| crystal | space group | method | result |
|---|---|---|---|
| silver gold selenide AgAuSe | Cmme | HSE06 hybrid DFT | heat of formation -0.17 eV/atom |
| Sc-Tc compound Sc$_{3}$Tc | Fm$\bar{3}$m | r2SCAN meta-GGA | density ρ 4.93 g/cc; energy relative to the most stable decomposition products 170 meV atom⁻¹; cohesive energy 4.59 eV/atom; N(E$_{F}$) 1.29 per eV per atom |